{"formula": "clean (100) surface of TiN", "case": "reaction B2H6 → H* + B2H5* (dissociative adsorption), A = 1.16 nm² per surface cell", "xc": "r2SCAN+rVV10", "transition-state interatomic distance of the B–H bond broken in the reaction [Å]": 2.54, "lower-bound estimate of the transition structure's imaginary frequency [cm-1]": 369}